Simulation summary

Pt4PrB (P6/mmm, #191) by r2SCAN => Im ε_inter at ħω = 0.5 eV 73, Im ε_inter at ħω = 0.75 eV 39, Im ε_inter at ħω = 1 eV 32, Im ε_inter at ħω = 1.25 eV 38, Im ε_inter at ħω = 1.5 eV 28, Im ε_inter at ħω = 2 eV 23
Au5Pt (Cmmm, #65) by r2SCAN => Im ε_inter at ħω = 3 eV 9.3, Im ε_inter at ħω = 5 eV 5.1
MgTa2Pd9 (P4/mmm) by r2SCAN => Im ε_inter at ħω = 0.5 eV 17, Im ε_inter at ħω = 0.75 eV 19, Im ε_inter at ħω = 1 eV 22, Im ε_inter at ħω = 1.25 eV 27, Im ε_inter at ħω = 1.5 eV 44, Im ε_inter at ħω = 2 eV 39
AlNi2Si3 (C2221, #20) by r2SCAN => Im ε_inter at ħω = 3 eV 21, Im ε_inter at ħω = 5 eV 14
SnPd12La3 (P4/mmm, #123) by r2SCAN => Im ε_inter at ħω = 3 eV 17, Im ε_inter at ħω = 5 eV 11
Rh2Ca3As4 (C2/m, #12) by r2SCAN => Im ε_inter at ħω = 3 eV 8.1, Im ε_inter at ħω = 5 eV 7.2
Mg2Ni4Si3 (Cmce) by r2SCAN => Im ε_inter at ħω = 0.5 eV 108, Im ε_inter at ħω = 0.75 eV 55, Im ε_inter at ħω = 1 eV 41, Im ε_inter at ħω = 1.25 eV 30, Im ε_inter at ħω = 1.5 eV 24, Im ε_inter at ħω = 2 eV 16
Sc2YS2 (R-3m, #166) by r2SCAN => Im ε_inter at ħω = 3 eV 5.7, Im ε_inter at ħω = 5 eV 4.6
Pt3HfMg2 (P-3m1, #164) by r2SCAN => Im ε_inter at ħω = 3 eV 6.6, Im ε_inter at ħω = 5 eV 8.2
Ga3Au2Mg4 (P-1, #2) by r2SCAN => Im ε_inter at ħω = 0.5 eV 104, Im ε_inter at ħω = 0.75 eV 70, Im ε_inter at ħω = 1 eV 57, Im ε_inter at ħω = 1.25 eV 45, Im ε_inter at ħω = 1.5 eV 34, Im ε_inter at ħω = 2 eV 24
LaY5Cu4 (P4/mmm) by r2SCAN => Im ε_inter at ħω = 3 eV 6.4, Im ε_inter at ħω = 5 eV 6.6
BaCaAu10 (Pmmm) by r2SCAN => Im ε_inter at ħω = 0.5 eV 75, Im ε_inter at ħω = 0.75 eV 23, Im ε_inter at ħω = 1 eV 14, Im ε_inter at ħω = 1.25 eV 9.9, Im ε_inter at ħω = 1.5 eV 8.9, Im ε_inter at ħω = 2 eV 12
AlCo2B2 (Cmmm, #65) by r2SCAN => Im ε_inter at ħω = 3 eV 9.9, Im ε_inter at ħω = 5 eV 10
CuCoCa2N (P4/mmm, #123) by r2SCAN => Im ε_inter at ħω = 0.5 eV 32, Im ε_inter at ħω = 0.75 eV 15, Im ε_inter at ħω = 1 eV 16, Im ε_inter at ħω = 1.25 eV 18, Im ε_inter at ħω = 1.5 eV 15, Im ε_inter at ħω = 2 eV 13
Y3PdGa3 (C2/m) by r2SCAN => Im ε_inter at ħω = 3 eV 8.2, Im ε_inter at ħω = 5 eV 8.8
In2YBa3O6 (P-3m1, #164) by r2SCAN => Im ε_inter at ħω = 0.5 eV 2.4, Im ε_inter at ħω = 0.75 eV 1.3, Im ε_inter at ħω = 1 eV 0.72, Im ε_inter at ħω = 1.25 eV 0.26, Im ε_inter at ħω = 1.5 eV 0.56, Im ε_inter at ħω = 2 eV 0.80